formula; space group; functional; result
ZrMn3P2; C2/m, no. 12; DFT (r2SCAN); "Zr 4d PDOS per atom integrated over occupied states 3.2; occupied Zr 4d band center relative to the Fermi level -2.84 eV; Mn 3d PDOS per atom integrated over occupied states 5.9; occupied Mn 3d band center relative to the Fermi level -2.45 eV; P 3p PDOS per atom integrated over occupied states 3.8; occupied P 3p band center relative to the Fermi level -5.09 eV"
La8RhIr3Au4; R-3m, no. 166; DFT (r2SCAN); electronic density of states at the Fermi level N(E_F) 0.43 per eV per atom
La4Ag3Au; P4/mmm, no. 123; DFT (r2SCAN); "wavelength of the reflectance dip 630 nm; reflectivity at the bottom of the spectral dip 51 %"
KLiCd3O4; Cm, no. 8; hybrid DFT (HSE06); computed energy gap 2.0 eV
Nb3Rh2Ir3; Immm; DFT (r2SCAN); computed E_gap with SO coupling 0.00 eV
CaFeTeO6; P-31c; r²SCAN+U; "average QTAIM charge of Ca 1.69 e; average QTAIM charge of Fe 1.98 e; average QTAIM charge of Te 3.43 e; average QTAIM charge of O -1.18 e"
Tl4VF7; C2/m; r²SCAN+U shifted to the HSE06 gap; "zero-frequency electronic refractive index 1.80; high-frequency dielectric constant 3.22; index of refraction n for 589 nm light 1.83; zero-frequency electronic birefringence Δn(0) 0.071; birefringence at a wavelength of 589 nm 0.080; constringence 33"
Sc5Ru6Sn; Cmmm, no. 65; DFT (r2SCAN); "3d-projected local density of states at the Fermi level per eV per scandium atom 0.36; 4d-projected local density of states at the Fermi level per eV per ruthenium atom 0.84; 5s-projected local density of states at the Fermi level per eV per tin atom 0.064; 5p-projected local density of states at the Fermi level per eV per tin atom 0.40"
Sc5Zn2Te; I4/mcm, no. 140; DFT (r2SCAN); "3d-projected local density of states at the Fermi level per eV per scandium atom 0.80; 3d-projected local density of states at the Fermi level per eV per zinc atom 0.016; 5s-projected local density of states at the Fermi level per eV per tellurium atom 0.005; 5p-projected local density of states at the Fermi level per eV per tellurium atom 0.031"
Sr3Pd4Sb4; Pmmm, no. 47; r²SCAN+rVV10; worst-axis ρ_0λ 36.3 ×10⁻¹⁶ Ω m²
Sr2P7Br; P2_13, no. 198; r²SCAN shifted to the HSE06 gap; "direct absorption edge (α = 10 μm⁻¹) 3.08 eV; direct absorption coefficient at 589 nm 0.00 per μm; maximum theoretical PV efficiency for a 0.5-micrometer-thick absorber (direct absorption only) 5.7 %"
Hf4GaSi; P4/mcc, no. 124; DFT (r2SCAN); "lightness (L*) 73; redness (a*) 0.00; color parameter b* -1; C* 1"
Ag2HgSnTeSe3; Cm; r²SCAN+rVV10; K_0 39 GPa
CaY2As2; P4/mbm, no. 127; DFT (r2SCAN); "Y 4d PDOS per atom integrated over occupied states 2.1; As 4s PDOS per atom integrated over occupied states 1.6; occupied As 4s band center relative to the Fermi level -11.05 eV; As 4p PDOS per atom integrated over occupied states 4.1; occupied As 4p band center relative to the Fermi level -3.03 eV"
C14H11Br2Cu2N5; P-1; r²SCAN+rVV10 shifted to the HSE06 gap; "zero-frequency electronic refractive index 2.06; high-frequency dielectric constant 4.24; index of refraction n for 589 nm light 2.07; zero-frequency electronic birefringence Δn(0) 0.626; birefringence at a wavelength of 589 nm 0.577; direct absorption edge (α = 1 μm⁻¹) 1.57 eV"
KIrF5; C2/c, no. 15; DFT (r2SCAN); V/N 15 Å³ per atom
TeClF3; P4_1, no. 76; r²SCAN+rVV10; "F 2p PDOS per atom integrated over occupied states 5.6; mean energy of the filled fluorine 2p states measured from the valence band edge -3.60 eV"
Mg2Zr3Au3; P6_3/mcm, no. 193; DFT (r2SCAN); "interband ε_2 at 3 eV 11; interband ε_2 at 5 eV 6.7"
Sr2AgAuO4; C2/m, no. 12; DFT (r2SCAN); ΔE_f -1.7 eV per atom
Mg2Zr2CuAgAu2; P-4m2; DFT (r2SCAN); "interband ε_2 at 0.5 eV 42; interband ε_2 at 0.75 eV 47; interband ε_2 at 1 eV 35; interband ε_2 at 1.25 eV 28; interband ε_2 at 1.5 eV 20; interband ε_2 at 2 eV 15"
AgC3O5N5; P2_1/c, no. 14; DFT (r2SCAN); energy offset between the first and second valence bands 0.00 eV
KTl3Co2Cl8; P-3m1; hybrid DFT (HSE06); max abs(m) in Co atomic spheres 2.58 μB
BaPtAgIn; R3m, no. 160; DFT (r2SCAN); "elastic modulus c11 108 GPa; elastic modulus c12 59.4 GPa; elastic modulus c13 27.1 GPa; elastic modulus c33 67.0 GPa; elastic modulus c44 15.1 GPa; elastic modulus c14 -2.2 GPa"
IrZn8; I4/mmm, no. 139; DFT (r2SCAN); "distance between the nearest iridium and zinc atoms 2.67 angstrom; NN Zn–Zn separation 2.68 angstrom"
Mg3Pt2Au; P4/mmm, no. 123; DFT (r2SCAN); "free-carrier plasma energy without interband screening 6.72 eV; lowest principal unscreened plasma frequency 6.25 eV; energy of the lowest plasmon mode 15.77 eV; localised surface plasmon Q factor (−ε_1/ε_2) for 633 nm light 1.0; opaque-surface solar absorptance α_sol 23 %; visible light transmittance of a 10 nm film 28 %"
La2Ga2Sn; P4/mbm; DFT (r2SCAN); "La 5d PDOS per atom integrated over occupied states 2.1; occupied La 5d band center relative to the Fermi level -1.90 eV; La 4f PDOS per atom integrated over occupied states 0.1; occupied La 4f band center relative to the Fermi level -1.33 eV; Ga 4s PDOS per atom integrated over occupied states 1.1; occupied Ga 4s band center relative to the Fermi level -6.14 eV"
CoTaTe2; P2_1/c, no. 14; r²SCAN+rVV10; "lightness (L*) 70; redness (a*) 1; color parameter b* -1; C* 2"
YAu2Ga2; I4/mmm; DFT (r2SCAN); "width of the energy range where the principal components of Re ε differ in sign 0.00 eV; mean interband ε″ (800–2500 nm) 27"
Fe2Rh9Ir; P4/mmm, no. 123; DFT (r2SCAN); electronic density of states at the Fermi level N(E_F) 0.97 per eV per atom
Ti3Zn2Ga2; Cmmm, no. 65; DFT (r2SCAN); V/N 15 Å³ per atom
ZrPd8Sn2; C2/m, no. 12; DFT (r2SCAN); "Zr 4d PDOS per atom integrated over occupied states 2.7; occupied Zr 4d band center relative to the Fermi level -2.89 eV; Pd 4d PDOS per atom integrated over occupied states 9.3; occupied Pd 4d band center relative to the Fermi level -2.93 eV; Sn 5s PDOS per atom integrated over occupied states 1.4; occupied Sn 5s band center relative to the Fermi level -7.95 eV"
Ac2CuCoO6; C2/m, no. 12; hybrid DFT (HSE06); "computed min. direct gap 2.06 eV; computed E_gap with SO coupling 1.22 eV"